Computed values

* amorphous InGaZnO4 of low density (5.24 g/cm³), Zn atom (neighbours O at 1.95, 1.96 and 1.97 Å; nearest metal Zn at 2.79 Å; 2.14 Å from the defect) at an O vacancy with one H 3.8 Å away (charge 0; as H on metal; the missing O was bonded to 1 In and 2 Zn; the metals nearest to the vacant site are Zn at 1.8 Å, In at 1.9 Å, Zn at 2.1 Å, Zn at 2.5 Å and Zn at 3.2 Å): r2SCAN meta-GGA (remark: not checked against measurements; a learned potential made the glass; the isotropic part lacks core polarization; this form is never the stable one in HSE06) A_iso(⁶⁷Zn) 32.8 MHz, ⁶⁷Zn hyperfine coupling Axx (smallest-magnitude principal value) 27.1 MHz, principal value of A(⁶⁷Zn) with the second-largest magnitude 29.9 MHz, ⁶⁷Zn hyperfine coupling Azz (largest-magnitude principal value) 41.5 MHz